Computed values

| compound | system | theory | remark | quadrupole coupling C_Q of ¹⁷O [MHz] |
|---|---|---|---|---|
| amorphous form of InGaZnO4 | O atom (bonded to 1 In, 2 Ga and 1 Zn; 2.98 Å from the defect) at an O vacancy (charge 0; the missing O was bonded to 1 In, 1 Ga and 1 Zn; nearest metals Zn at 1.7 Å, Ga at 1.7 Å, In at 2.5 Å, Ga at 2.6 Å and In at 2.9 Å) | HSE06 on r²SCAN geometries | such values missed their lab check; a learned potential made the glass; includes a lasting rearrangement of the glass | 2.22 |